Crystal & System & Theory & Remark & Minimum intra-cluster Ta-Ta bond length [Å] & Minimum distance to surface Si atoms [Å] & qB(cluster) [e] & net spin magnetisation of the cluster by Hirshfeld partitioning [Bohr magnetons] & Adhesion energy relative to the free cluster frozen in its supported geometry (positive = bound) [eV] \\
\hline
Ta 4-mer on clean Si(100) reconstructed p(2×2) with buckled dimers & lowest heaped or upright form & r²SCAN+rVV10 & may include a change of the surface itself; an atom lies within the surface & 2.52 & 2.42 & 2.36 & 0.0 & 14.70 \\